Crystal	Case	Functional	Remark	Result
Hf₂Si₂O₅N₂ (amorphous)	one H2O molecule	rev-vdW-DF2 on r2SCAN+rVV10 geometries	not checked against measurements; a learned potential made the glass; for the intact gas, which may also react with the glass; may be too low, as a cell with no path isn't counted; in some cells the gas reacts beyond the saddle, or a lower path may be missing	barrier to permeation (highest point of the easiest path through the glass, relative to the free gas, median over 4 cells) 1.86 eV; barrier to diffusion (highest point of the easiest path through the glass, relative to the lowest site, median over 4 cells) 2.75 eV
Si-O bond-breaking step in wet etching of Zr silicate by aqueous OH⁻ (cluster model SiF₃-OZr(OH)₃)	associative pathway, 3 additional explicit waters, etchant concentration 1 mol/L	ωB97M-V/SMD//B3LYP-D4	this method missed its lab check; includes the metal's uptake of water; the metal may hold too few waters; forms with a further bridge, which can be much lower, were left out	electronic energy of the third intermediate relative to the separated reactants (adduct) -179.5 kJ/mol; electronic energy of the fourth transition state relative to the separated reactants (Si-O breaks) -146.7 kJ/mol; electronic energy of the product complex relative to the separated reactants -177.9 kJ/mol